At the PBE+D3(BJ) level, Sc6TeSe5 [P3m1, #156] shows a cell volume per atom of 22.5 Å3/atom.

Measurements on Ta (Im-3m) find a shear modulus of 70 GPa, a Young's modulus of 188 GPa (bcc), a C11 of 267 GPa (bcc) and a C12 of 157 GPa (bcc, single crystal, 300 K, adiabatic). At the SCAN level, bcc Ta shows a mean density of states in a window of roughly ±0.2 eV centred on E_F of 1.276 states/eV per atom, a Fermi-surface average of v_F of 6.389 10⁵ m/s, an arithmetic mean of the Voigt and Reuss shear moduli of 59.89 GPa, an aggregate Young's modulus Y (VRH) of 164.2 GPa, an elastic stiffness constant C11 of 295.4 GPa and an elastic stiffness constant C12 of 170.1 GPa.

According to rigid-ion Morse (force field), tetragonal rutile SnO2 (+3% strain along the [001] axis, no transverse cell relaxation) has an energy difference ΔE with respect to the unstrained lattice of 13.39 meV/atom and a tension-positive uniaxial stress of 11.60 GPa.

At the DFT (PBE) level, β-Sn3N4 [P63/m] (remark: doubtful: the gap is so narrow that the bands may be inverted) shows a m_e* of 0.09 m_0.

At the DFT (PBEsol) level, GaBiAl2O6 [Pm] shows a m_e* of 3.22 m_0.

At the DFT-LDA level, Cd2Sb2O5 [P-3m1, #164] (remark: doubtful: it includes the strain energy of another functional's geometry) shows a formation energy per atom of -1.13 eV per atom.

According to DFT (PBE), Ge2N2O [Cmc2_1, #36] (biaxial ε_∥ = +2%, (100) plane) has a mean in-plane normal stress in the tension-positive convention of 3.951 GPa.

At the CHGNet 0.3.0+D3(BJ) (machine-learned potential) level, Ca2ScSbO6 [I4/m, #87] (remark: without LO-TO splitting) shows a maximum zone-center phonon frequency (no LO-TO splitting) of 794 cm^-1.